formula & space group & case & method & result \\
\hline
Sb11S18 & No. 1 & (001) surface plane & r2SCAN+rVV10 & surface energy γ 0.31 J/m2 \\
Li2Ca11Mg21Ge2O36 & P3m1 & - & PBE0 & calculated band-gap energy 3.00 eV \\
TaTi2CsS6 & No. 193 & - & DFT (r2SCAN) & cell volume per atom 26.6 A^3/atom \\
NiS & P42/m & (120) surface, no spin & DFT (r2SCAN) & work function 5.34 eV \\
Co2HfGe & Fm-3m & (210) surface & DFT (r2SCAN) & work function 3.94 eV \\
PtNiTa & No. 40 & - & DFT (r2SCAN) & formation energy -0.59 eV per atom \\
HfAgBa2AsO3 & No. 129 & - & hybrid DFT (HSE06) & calculated E_g^dir 0.41 eV; calculated fundamental gap including spin–orbit effects 0.29 eV \\
TiBaN2 & No. 129 & (001) surface plane & DFT (r2SCAN) & depth of the valence band maximum below the vacuum level in semilocal DFT 1.79 eV; semilocal EA 0.78 eV \\